compound & space group & system & functional & calculated energy gap [eV] & experiment \\
\hline
rock-salt BaO & Fm-3m & -2.4% biaxial strain in the (001) plane & EV93 & 2.3 & unstrained BaO (rocksalt, Fm-3m): band gap 4.0 eV \\
triclinic MgAgKSeS & #2 & - & HSE06 & 3.0 & - \\
rhombohedral GeHfO$_{3}$ & #160 & - & r2SCAN & 4.0 & - \\
Li2BaI4 & C2/m & - & LC-ωPBE & 9.9 & - \\
ScNiPdIn & F-43m & - & HSE06 & 0.0 & - \\
trigonal In$_{5}$AlAs$_{3}$Bi$_{3}$ & #156 & -1% uniaxial strain along [11-20] & revPBE0 & 0.5 & - \\
trigonal InAgAu$_{2}$Co & #156 & - & r2SCAN & 0.0 & - \\
rhombohedral SnLa$_{2}$SrO$_{6}$ & #146 & at 4 GPa & HSE06 & 5.3 & - \\